DFT results

At the r2SCAN level, AuCu₅Pd₆ (Cmmm) shows an unscreened plasma frequency of 5.18 eV, a square root of the mean-square Fermi velocity of 4.92 ×10⁵ m/s, a product of resistivity and mean free path of 11.4 ×10⁻¹⁶ Ω m², a minimum plasma energy ħω_p of 4.91 eV, a Drude plasma energy (maximum over directions) of 5.63 eV and a resistivity–mean free path product along the best axis of 10.5 ×10⁻¹⁶ Ω m².

According to r2SCAN, Au₂BaGe₂Y (P3̄m1) has an unscreened plasma frequency of 3.21 eV, a square root of the mean-square Fermi velocity of 3.94 ×10⁵ m/s, a product of resistivity and mean free path of 21.5 ×10⁻¹⁶ Ω m², a minimum plasma energy ħω_p of 3.17 eV, a Drude plasma energy (maximum over directions) of 3.30 eV and a resistivity–mean free path product along the best axis of 18.1 ×10⁻¹⁶ Ω m².

At the r2SCAN level, AlNbV (Imma) shows an unscreened plasma frequency of 3.01 eV, a square root of the mean-square Fermi velocity of 2.70 ×10⁵ m/s, a product of resistivity and mean free path of 16.2 ×10⁻¹⁶ Ω m², a minimum plasma energy ħω_p of 2.60 eV, a Drude plasma energy (maximum over directions) of 3.40 eV and a resistivity–mean free path product along the best axis of 12.9 ×10⁻¹⁶ Ω m².

According to r2SCAN, PdPtRhSn (Pmmm) has an unscreened plasma frequency of 3.93 eV, a square root of the mean-square Fermi velocity of 3.05 ×10⁵ m/s, a product of resistivity and mean free path of 10.5 ×10⁻¹⁶ Ω m², a minimum plasma energy ħω_p of 3.75 eV, a Drude plasma energy (maximum over directions) of 4.04 eV and a resistivity–mean free path product along the best axis of 10.4 ×10⁻¹⁶ Ω m².

At the r2SCAN level, Ni₃Te₄ (C2/m) shows an unscreened plasma frequency of 4.12 eV, a square root of the mean-square Fermi velocity of 4.92 ×10⁵ m/s, a product of resistivity and mean free path of 15.4 ×10⁻¹⁶ Ω m², a minimum plasma energy ħω_p of 3.76 eV, a Drude plasma energy (maximum over directions) of 4.54 eV and a resistivity–mean free path product along the best axis of 13.1 ×10⁻¹⁶ Ω m².

At the r2SCAN level, Au₂InSrZn (I4̄m2) shows an unscreened plasma frequency of 5.92 eV, a square root of the mean-square Fermi velocity of 7.99 ×10⁵ m/s, a product of resistivity and mean free path of 12.1 ×10⁻¹⁶ Ω m², a minimum plasma energy ħω_p of 5.09 eV, a Drude plasma energy (maximum over directions) of 6.29 eV and a resistivity–mean free path product along the best axis of 10.4 ×10⁻¹⁶ Ω m².

According to r2SCAN, manganese distannide (Fddd) has an unscreened plasma frequency of 3.72 eV, a square root of the mean-square Fermi velocity of 4.86 ×10⁵ m/s, a product of resistivity and mean free path of 19.0 ×10⁻¹⁶ Ω m², a minimum plasma energy ħω_p of 2.85 eV, a Drude plasma energy (maximum over directions) of 4.19 eV and a resistivity–mean free path product along the best axis of 15.3 ×10⁻¹⁶ Ω m².

According to r2SCAN, AsMnNU (P4/nmm) has an unscreened plasma frequency of 0.73 eV, a square root of the mean-square Fermi velocity of 0.93 ×10⁵ m/s, a product of resistivity and mean free path of 100 ×10⁻¹⁶ Ω m², a minimum plasma energy ħω_p of 0.15 eV, a Drude plasma energy (maximum over directions) of 0.89 eV and a resistivity–mean free path product along the best axis of 68.4 ×10⁻¹⁶ Ω m².

According to r2SCAN, As₂HLi₂Mn₂ (I4/mmm) has an unscreened plasma frequency of 3.36 eV, a square root of the mean-square Fermi velocity of 4.87 ×10⁵ m/s, a product of resistivity and mean free path of 23.4 ×10⁻¹⁶ Ω m², a minimum plasma energy ħω_p of 2.31 eV, a Drude plasma energy (maximum over directions) of 3.78 eV and a resistivity–mean free path product along the best axis of 19.6 ×10⁻¹⁶ Ω m².

According to r2SCAN, As₂PtSc₆ (P6̄2m) has an unscreened plasma frequency of 2.16 eV, a square root of the mean-square Fermi velocity of 2.36 ×10⁵ m/s, a product of resistivity and mean free path of 26.4 ×10⁻¹⁶ Ω m², a minimum plasma energy ħω_p of 1.42 eV, a Drude plasma energy (maximum over directions) of 3.16 eV and a resistivity–mean free path product along the best axis of 12.7 ×10⁻¹⁶ Ω m².

According to r2SCAN, HfCo2P2 (I4/mmm) has an unscreened plasma frequency of 2.77 eV, a square root of the mean-square Fermi velocity of 4.57 ×10⁵ m/s, a product of resistivity and mean free path of 30.4 ×10⁻¹⁶ Ω m², a minimum plasma energy ħω_p of 2.49 eV, a Drude plasma energy (maximum over directions) of 3.25 eV and a resistivity–mean free path product along the best axis of 23.0 ×10⁻¹⁶ Ω m².

At the r2SCAN level, CLaNi (P4₂/mmc) shows an unscreened plasma frequency of 3.43 eV, a square root of the mean-square Fermi velocity of 4.54 ×10⁵ m/s, a product of resistivity and mean free path of 19.7 ×10⁻¹⁶ Ω m², a minimum plasma energy ħω_p of 1.56 eV, a Drude plasma energy (maximum over directions) of 4.05 eV and a resistivity–mean free path product along the best axis of 14.1 ×10⁻¹⁶ Ω m².

At the r²SCAN+rVV10 level, Ni₅S₂Si (I4/mmm) shows an unscreened plasma frequency of 3.01 eV, a square root of the mean-square Fermi velocity of 3.50 ×10⁵ m/s, a product of resistivity and mean free path of 20.0 ×10⁻¹⁶ Ω m², a minimum plasma energy ħω_p of 0.77 eV, a Drude plasma energy (maximum over directions) of 3.64 eV and a resistivity–mean free path product along the best axis of 13.7 ×10⁻¹⁶ Ω m².

According to r2SCAN, ZrVGe (I4/mmm) has an unscreened plasma frequency of 3.10 eV, a square root of the mean-square Fermi velocity of 4.36 ×10⁵ m/s, a product of resistivity and mean free path of 23.5 ×10⁻¹⁶ Ω m², a minimum plasma energy ħω_p of 1.32 eV, a Drude plasma energy (maximum over directions) of 3.68 eV and a resistivity–mean free path product along the best axis of 16.9 ×10⁻¹⁶ Ω m².

At the r2SCAN level, CaRh4Si3 (P4/mmm) shows an unscreened plasma frequency of 4.63 eV, a square root of the mean-square Fermi velocity of 6.14 ×10⁵ m/s, a product of resistivity and mean free path of 14.7 ×10⁻¹⁶ Ω m², a minimum plasma energy ħω_p of 4.57 eV, a Drude plasma energy (maximum over directions) of 4.75 eV and a resistivity–mean free path product along the best axis of 14.6 ×10⁻¹⁶ Ω m².

At the r2SCAN level, La2Ru5B4 (Fmmm) shows an unscreened plasma frequency of 2.92 eV, a square root of the mean-square Fermi velocity of 2.71 ×10⁵ m/s, a product of resistivity and mean free path of 17.1 ×10⁻¹⁶ Ω m², a minimum plasma energy ħω_p of 2.64 eV, a Drude plasma energy (maximum over directions) of 3.19 eV and a resistivity–mean free path product along the best axis of 15.4 ×10⁻¹⁶ Ω m².

At the r2SCAN level, CuMg₂Zr (P4mm) shows an unscreened plasma frequency of 5.17 eV, a square root of the mean-square Fermi velocity of 6.29 ×10⁵ m/s, a product of resistivity and mean free path of 12.1 ×10⁻¹⁶ Ω m², a minimum plasma energy ħω_p of 4.27 eV, a Drude plasma energy (maximum over directions) of 5.57 eV and a resistivity–mean free path product along the best axis of 10.8 ×10⁻¹⁶ Ω m².

According to r2SCAN, Al₄AuCu₃La₂ (P4̄m2) has an unscreened plasma frequency of 4.66 eV, a square root of the mean-square Fermi velocity of 4.91 ×10⁵ m/s, a product of resistivity and mean free path of 12.3 ×10⁻¹⁶ Ω m², a minimum plasma energy ħω_p of 3.78 eV, a Drude plasma energy (maximum over directions) of 5.05 eV and a resistivity–mean free path product along the best axis of 10.6 ×10⁻¹⁶ Ω m².

At the r2SCAN level, InLa₅Sn₂ (I4/mcm) shows an unscreened plasma frequency of 1.79 eV, a square root of the mean-square Fermi velocity of 2.62 ×10⁵ m/s, a product of resistivity and mean free path of 45.8 ×10⁻¹⁶ Ω m², a minimum plasma energy ħω_p of 1.43 eV, a Drude plasma energy (maximum over directions) of 2.35 eV and a resistivity–mean free path product along the best axis of 29.5 ×10⁻¹⁶ Ω m².

According to r²SCAN+U, CrO₅Sn₂ (P1̄) has an unscreened plasma frequency of 0.97 eV, a square root of the mean-square Fermi velocity of 1.53 ×10⁵ m/s, a product of resistivity and mean free path of 123 ×10⁻¹⁶ Ω m², a minimum plasma energy ħω_p of 0.72 eV, a Drude plasma energy (maximum over directions) of 1.32 eV and a resistivity–mean free path product along the best axis of 70.9 ×10⁻¹⁶ Ω m².

According to r2SCAN, Hf2Rh3Sn (P-3m1) has an unscreened plasma frequency of 3.81 eV, a square root of the mean-square Fermi velocity of 4.07 ×10⁵ m/s, a product of resistivity and mean free path of 14.1 ×10⁻¹⁶ Ω m², a minimum plasma energy ħω_p of 3.70 eV, a Drude plasma energy (maximum over directions) of 4.02 eV and a resistivity–mean free path product along the best axis of 12.7 ×10⁻¹⁶ Ω m².

At the r2SCAN level, Au₄Cu₄Ge (I4/mmm) shows an unscreened plasma frequency of 6.64 eV, a square root of the mean-square Fermi velocity of 9.60 ×10⁵ m/s, a product of resistivity and mean free path of 11.1 ×10⁻¹⁶ Ω m², a minimum plasma energy ħω_p of 6.11 eV, a Drude plasma energy (maximum over directions) of 7.58 eV and a resistivity–mean free path product along the best axis of 8.73 ×10⁻¹⁶ Ω m².

According to r2SCAN, Bi₂CuNi (P3̄m1) has an unscreened plasma frequency of 6.12 eV, a square root of the mean-square Fermi velocity of 8.82 ×10⁵ m/s, a product of resistivity and mean free path of 12.0 ×10⁻¹⁶ Ω m², a minimum plasma energy ħω_p of 4.85 eV, a Drude plasma energy (maximum over directions) of 6.67 eV and a resistivity–mean free path product along the best axis of 10.3 ×10⁻¹⁶ Ω m².

According to r2SCAN, Mn3Al2Ge (Cmmm) has an unscreened plasma frequency of 3.70 eV, a square root of the mean-square Fermi velocity of 4.20 ×10⁵ m/s, a product of resistivity and mean free path of 16.0 ×10⁻¹⁶ Ω m², a minimum plasma energy ħω_p of 3.14 eV, a Drude plasma energy (maximum over directions) of 4.15 eV and a resistivity–mean free path product along the best axis of 12.3 ×10⁻¹⁶ Ω m².

At the r2SCAN level, N₂SeSnTi₄ (P6̄m2) shows an unscreened plasma frequency of 4.25 eV, a square root of the mean-square Fermi velocity of 4.37 ×10⁵ m/s, a product of resistivity and mean free path of 13.4 ×10⁻¹⁶ Ω m², a minimum plasma energy ħω_p of 2.74 eV, a Drude plasma energy (maximum over directions) of 4.83 eV and a resistivity–mean free path product along the best axis of 10.3 ×10⁻¹⁶ Ω m².

According to r2SCAN, Au₂GaMgSr (I4̄m2) has an unscreened plasma frequency of 5.39 eV, a square root of the mean-square Fermi velocity of 7.04 ×10⁵ m/s, a product of resistivity and mean free path of 12.9 ×10⁻¹⁶ Ω m², a minimum plasma energy ħω_p of 4.54 eV, a Drude plasma energy (maximum over directions) of 5.77 eV and a resistivity–mean free path product along the best axis of 10.9 ×10⁻¹⁶ Ω m².

At the r²SCAN+rVV10 level, indium(I) selenide (Cmcm) shows an unscreened plasma frequency of 3.84 eV, a square root of the mean-square Fermi velocity of 8.18 ×10⁵ m/s, a product of resistivity and mean free path of 29.2 ×10⁻¹⁶ Ω m², a minimum plasma energy ħω_p of 2.96 eV, a Drude plasma energy (maximum over directions) of 4.53 eV and a resistivity–mean free path product along the best axis of 22.9 ×10⁻¹⁶ Ω m².

At the r2SCAN level, NbPtRh (Cmcm) shows an unscreened plasma frequency of 4.24 eV, a square root of the mean-square Fermi velocity of 3.85 ×10⁵ m/s, a product of resistivity and mean free path of 11.7 ×10⁻¹⁶ Ω m², a minimum plasma energy ħω_p of 3.29 eV, a Drude plasma energy (maximum over directions) of 4.74 eV and a resistivity–mean free path product along the best axis of 10.1 ×10⁻¹⁶ Ω m².

At the r2SCAN level, AlFeNb (P6̄2m) shows an unscreened plasma frequency of 1.84 eV, a square root of the mean-square Fermi velocity of 2.43 ×10⁵ m/s, a product of resistivity and mean free path of 37.8 ×10⁻¹⁶ Ω m², a minimum plasma energy ħω_p of 0.91 eV, a Drude plasma energy (maximum over directions) of 2.92 eV and a resistivity–mean free path product along the best axis of 15.5 ×10⁻¹⁶ Ω m².

At the r2SCAN level, Zr2Cu2Ag (P4/mbm) shows an unscreened plasma frequency of 3.29 eV, a square root of the mean-square Fermi velocity of 2.77 ×10⁵ m/s, a product of resistivity and mean free path of 13.2 ×10⁻¹⁶ Ω m², a minimum plasma energy ħω_p of 2.75 eV, a Drude plasma energy (maximum over directions) of 4.15 eV and a resistivity–mean free path product along the best axis of 8.45 ×10⁻¹⁶ Ω m².

At the r2SCAN level, RhPtZnIn (Pmmm) shows an unscreened plasma frequency of 5.10 eV, a square root of the mean-square Fermi velocity of 7.87 ×10⁵ m/s, a product of resistivity and mean free path of 16.0 ×10⁻¹⁶ Ω m², a minimum plasma energy ħω_p of 4.30 eV, a Drude plasma energy (maximum over directions) of 6.33 eV and a resistivity–mean free path product along the best axis of 10.7 ×10⁻¹⁶ Ω m².

According to r2SCAN, InRh₂SnSr (P4/nmm) has an unscreened plasma frequency of 4.00 eV, a square root of the mean-square Fermi velocity of 5.50 ×10⁵ m/s, a product of resistivity and mean free path of 18.0 ×10⁻¹⁶ Ω m², a minimum plasma energy ħω_p of 3.68 eV, a Drude plasma energy (maximum over directions) of 4.15 eV and a resistivity–mean free path product along the best axis of 15.9 ×10⁻¹⁶ Ω m².